Computed values

isolated Ir(ads) at step B (triangular microfacet) of Ag(111) was studied in PBEsol (remark: the same calculation in r2SCAN+rVV10 missed its lab check on metal adatoms; the adatom is metastable, as it's lower once it enters or rearranges the surface; functionals disagree on its spin), where its step-foot adsorption energy, E_ads = E(slab+atom) − E(slab) − E(atom) equals -5.193 eV.
Within RPBE, a single Hf adatom at an A step (with a square microfacet) of Co(0001) (remark: the same calculation in r2SCAN+rVV10 missed its lab check on metal adatoms) is found to have a step-foot adsorption energy, E_ads = E(slab+atom) − E(slab) − E(atom) of -6.330 eV.
a single Hf adatom at a B step (with a triangular microfacet) of Rh(111) was studied in PBEsol (remark: the same calculation in r2SCAN+rVV10 missed its lab check on metal adatoms), where its step-foot adsorption energy, E_ads = E(slab+atom) − E(slab) − E(atom) equals -9.119 eV.
Within r2SCAN+rVV10, isolated Ni(ads) at step B (triangular microfacet) of Al(111) (remark: this method missed its lab check on metal adatoms; the adatom is metastable, as it's lower once it enters or rearranges the surface) is found to have a step-foot adsorption energy, E_ads = E(slab+atom) − E(slab) − E(atom) of -5.002 eV.